Computed values

DFT-PBE gives a sheet of TiS2 (in the TiSe2 lattice) an E_vac − E_CBM of 5.69 eV. HSE06@PBE gives a sheet of GeSb2Se2Te2 (+1.5% biaxial strain in its plane) (remark: doubtful: the step to a band edge, which was taken from another method's bands, may not hold here) an E_vac − E_CBM of 5.25 eV. PBE0@PBE gives a sheet of GeP (-0.5% biaxial strain in its plane) an E_vac − E_CBM of 3.31 eV. RPBE predicts that a sheet of GaAsSe2Te (remark: doubtful) has an E_vac − E_CBM of 4.73 eV.